SCAN+rVV10 predicts that AgNaSn2Br6 in R3 has a hole mass (harmonic mean over directions) of 1.099 m_e.
MS1 predicts that Mg4SnGeO8 in F-43m has a hole mass (harmonic mean over directions) of 0.874 m_e.
r2SCAN meta-GGA gives Zr3Pd4Bi4 in I-42m a hole mass (harmonic mean over directions) of 0.561 m_e and a highest zone-centre vibration of the computed cell of 194.5 cm⁻¹.
TASK predicts that TlZnF3 in Pm-3m (remark: doubtful) has a hole mass (harmonic mean over directions) of 1.874 m_e.
r2SCAN meta-GGA predicts that Y2Sc2AlN5 in R-3m has a hole mass (harmonic mean over directions) of 0.415 m_e.
optB88-vdW predicts that RbSr2TaO5 in Immm (remark: doubtful) has a hole mass (harmonic mean over directions) of 2.646 m_e.
r2SCAN meta-GGA predicts that MgCd2ZnS3O in Pm has a hole mass (harmonic mean over directions) of 0.540 m_e, a highest zone-centre vibration of the computed cell of 528.8 cm⁻¹ and an energy of mixing from MgCd2ZnO4 and MgCd2ZnS4 in the Pm structure of 45.13 meV/atom.
DFT-LDA gives Hg3MgS4 in P-43m (remark: doubtful: the gap is so narrow that the bands may be inverted) a hole mass (harmonic mean over directions) of 0.092 m_e.
GGA-PBEsol gives Al6GaP3As4 in R3m a hole mass (harmonic mean over directions) of 0.262 m_e.
r2SCAN meta-GGA predicts that LiBaAs in P4/nmm has a hole mass (harmonic mean over directions) of 0.264 m_e.
r2SCAN meta-GGA gives LaGaSeS in Pm a hole mass (harmonic mean over directions) of 0.440 m_e.
GGA-PBEsol gives Zn2SnSiO6 in R3 a hole mass (harmonic mean over directions) of 2.333 m_e, a shear modulus (Hill average) of 101.9 GPa, a Young's modulus (Hill average) of 264.3 GPa, an elastic constant C11 of 397.6 GPa and an elastic constant C12 of 170.1 GPa.
r2SCAN meta-GGA predicts that KCs2F3 in I4/mmm (remark: doubtful) has a hole mass (harmonic mean over directions) of 6.674 m_e.
GGA-PBEsol predicts that FrAgCu2TeSe in Cm ((1+1) SL) has a hole mass (harmonic mean over directions) of 0.497 m_e, a shear modulus (Hill average) of 7.84 GPa, a Young's modulus (Hill average) of 20.29 GPa, a highest zone-centre vibration of the computed cell of 311.4 cm⁻¹, a Poisson's ratio (Hill average) of 0.294 and a longitudinal speed of sound in a polycrystal of 2.195 km/s.
GGA-PBEsol predicts that BeCuGaSe3 in Cm (remark: doubtful) has a hole mass (harmonic mean over directions) of 0.287 m_e.
r2SCAN+rVV10+SOC gives Cu2CdSiSeTe3 in Cm a hole mass (harmonic mean over directions) of 0.175 m_e.